{"compound": "CsErZnSe3", "space_group": "Cmcm", "system": "Mn on Zn's site", "method": "r2SCAN+rVV10 with HSE06 band edges", "remark": "4f levels left out", "(+/0) CTL above the VBM [eV]": 0.12, "(+/0) CTL below the CBM [eV]": 2.92, "(0/-) CTL above the VBM [eV]": 2.78, "(0/-) CTL below the CBM [eV]": 0.27}
{"compound": "monoclinic Bi3 La1 Se6", "space_group": "P21/m", "system": "Se_Bi center, site 2e at 0.97 0.25 0.69", "method": "r2SCAN+rVV10 with HSE06 band edges", "remark": "further charges may be stable", "(+/-) CTL above the VBM [eV]": 0.74, "(+/-) CTL below the CBM [eV]": 0.84}
{"compound": "monoclinic Sb1 Se3 Y1", "space_group": "P21/m", "system": "Sb_i center", "method": "HSE06 hybrid DFT", "remark": "further charges may be stable", "(3+/0) CTL above the VBM [eV]": 0.68, "(3+/0) CTL below the CBM [eV]": 0.66, "(0/-) CTL above the VBM [eV]": 0.87, "(0/-) CTL below the CBM [eV]": 0.46}
{"compound": "Cd2SnSiP4", "space_group": "I-4", "system": "Li on Cd's site, site 2c at 0 0.5 0.25", "method": "DD-RSH-CAM", "(0/-) CTL above the VBM [eV]": 0.03, "(0/-) CTL below the CBM [eV]": 1.94}
{"compound": "orthorhombic Bi1 Br1 O2 Sr1", "space_group": "Cmcm", "system": "Pb_Bi center", "method": "DD-RSH-CAM", "(+/0) CTL above the VBM [eV]": 1.28, "(+/0) CTL below the CBM [eV]": 3.99, "(0/-) CTL above the VBM [eV]": 1.71, "(0/-) CTL below the CBM [eV]": 3.56}
{"compound": "α-vanadia", "system": "N_O center, site 4e at 0.25 0.57 1.0", "method": "HSE06 hybrid DFT", "(3+/2+) CTL above the VBM [eV]": 1.84, "(3+/2+) CTL below the CBM [eV]": 1.42}
{"compound": "h-BN", "space_group": "P63/mmc", "system": "B on N's site next to N on B's site", "method": "r2SCAN meta-GGA", "(+/0) CTL above the VBM [eV]": -0.32, "(0/2-) CTL above the VBM [eV]": 2.43}
{"compound": "bixbyite indium sesquioxide", "space_group": "Ia-3", "system": "nearest-neighbor V_In–F_O pair", "method": "HSE06 hybrid DFT", "remark": "the host may rearrange around F_O–v_In(+1)", "(+/2-) CTL above the VBM [eV]": 1.81, "(+/2-) CTL below the CBM [eV]": 0.80}
{"compound": "orthorhombic calcium metagermanate perovskite", "system": "La_Ca center", "method": "HSE06 hybrid DFT", "(+/0) CTL above the VBM [eV]": 3.86, "(+/0) CTL below the CBM [eV]": 0.02}
{"compound": "BeTe", "space_group": "F-43m", "system": "F on Te's site", "method": "DD-RSH-CAM", "remark": "further charges may be stable", "(+/-) CTL above the VBM [eV]": 2.00, "(+/-) CTL below the CBM [eV]": 0.95, "(-/2-) CTL above the VBM [eV]": 2.18, "(-/2-) CTL below the CBM [eV]": 0.76}
{"compound": "HfZrO4", "space_group": "Pc", "system": "interstitial O, an ordered alloy", "method": "HSE06 hybrid DFT", "remark": "the host may rearrange around O_i(+2)", "(2+/0) CTL above the VBM [eV]": 0.94, "(2+/0) CTL below the CBM [eV]": 4.64}
{"compound": "orthorhombic strontium imide", "space_group": "Pnma", "system": "P_N center", "method": "r2SCAN with HSE06 band edges", "remark": "further charges may be stable", "(4+/0) CTL above the VBM [eV]": 0.86, "(4+/0) CTL below the CBM [eV]": 2.32, "(0/2-) CTL above the VBM [eV]": 2.79, "(0/2-) CTL below the CBM [eV]": 0.39}
{"compound": "tetragonal Be1 Cd4 Se5", "space_group": "I-4", "system": "H_i center", "method": "HSE06 hybrid DFT", "(+/-) CTL above the VBM [eV]": 1.71, "(+/-) CTL below the CBM [eV]": 0.26}
{"compound": "triclinic C22H8F8", "space_group": "P-1", "system": "V_F center, site 2i at 0.49 0.99 0.35", "method": "r2SCAN+rVV10 with HSE06 band edges", "(0/-) CTL above the VBM [eV]": 1.61, "(0/-) CTL below the CBM [eV]": 1.82}
{"compound": "orthorhombic Ba1 In2 Se4", "space_group": "Fddd", "system": "K_Ba center, site 8b at 0.12 0.12 0.62", "method": "r2SCAN+rVV10 with HSE06 band edges", "remark": "further charges may be stable", "(0/-) CTL above the VBM [eV]": 0.42, "(0/-) CTL below the CBM [eV]": 2.25}
{"compound": "monoclinic Er1 F1 Mo1 O4", "space_group": "P21/c", "system": "O_F center", "method": "r2SCAN with HSE06 band edges", "remark": "4f levels left out", "(3+/2+) CTL above the VBM [eV]": 0.39, "(3+/2+) CTL below the CBM [eV]": 4.85, "(2+/+) CTL above the VBM [eV]": 1.17, "(2+/+) CTL below the CBM [eV]": 4.07, "(+/0) CTL above the VBM [eV]": 1.59, "(+/0) CTL below the CBM [eV]": 3.65}